DFT results

AlN(0001) with a 3:4 ratio of adsorbed F to top-layer Al, surface Al atom (bonded to F and 3 N; 1.8 Å below the surface's top heavy atom; one of 6 alike) by r²SCAN ΔSCF on r²SCAN+rVV10 geometries (remark: its lab check passed, but had no case like this; the slab has an unscreened polarization field; the slab's own field lowers the top's lines by roughly 0.55 eV against the substrate's) → Al 2p3/2 core-level shift with respect to the substrate line 0.65 eV, initial-state contribution to the Al 2p3/2 core-level shift relative to the substrate peak 0.31 eV
hydroxylated α-Al2O3(0001), with 15.3 bridging OH per nm², Al atom (in CH3Al; bonded to C, and to 3 O of the surface) of the adsorbed product of the step O-H* + O-AlMe2* → (O)2AlMe* + CH4 (earlier: AlMe3 monomer binds at O-H and loses Me as CH4), coverage 0.73 per nm² by PBEsol ΔSCF on r²SCAN+rVV10 geometries (remark: its lab check passed, but had no case like this; the product may have lower forms) → Al 2p3/2 core-level shift with respect to the substrate line -0.01 eV
bare NiAl(110), Al atom (bonded to 3 C, and to 2 Ni and Al of the surface) of intact adsorbed AlMe3, coverage 1.08 per nm² by RPBE ΔSCF on r²SCAN+rVV10 geometries (remark: its lab check passed, but had no case like this) → Al 2p3/2 core-level shift with respect to the substrate line -0.06 eV
clean RuAl(110) surface, surface Al atom (bonded to 6 Ru and 3 Al, and to O of the adsorbate; level with the adsorbate-free surface's top heavy atom) beside intact adsorbed OH, adsorbed at an areal density of 1.00/nm² by PBEsol ΔSCF on r²SCAN+rVV10 geometries (remark: its lab check passed, but had no case like this) → Al 2p3/2 core-level shift with respect to the substrate line 0.68 eV
SiO₂(0001) (α-quartz, 9.7 geminal silanols/nm²), Al atom (bonded to 3 Cl, and to O of the surface) of intact adsorbed AlCl3, adsorbed at an areal density of 0.70/nm² by PBEsol ΔSCF on r²SCAN+rVV10 geometries (remark: not checked against measurements) → shift in Al 2p3/2 core ionisation energy relative to aluminum attached to 3 Cl in AlCl₃ gas -1.84 eV
O(2×1)/Mo(110) with threefold-hollow adsorption at θ_O = 0.5, Al atom (in C4H10Al; bonded to 2 C, and to 2 O of the surface) of reacted AlEt3 (split into C4H10Al (on O) and C2H5 (on Mo)), adsorbed at an areal density of 0.89/nm² by RPBE ΔSCF on r²SCAN+rVV10 geometries (remark: not checked against measurements; other products may be lower) → core-level Al 2p3/2 binding-energy shift (relative to Al bonded to 3 C in gaseous AlEt3, after adding the adsorbate-free surface's work function) -0.86 eV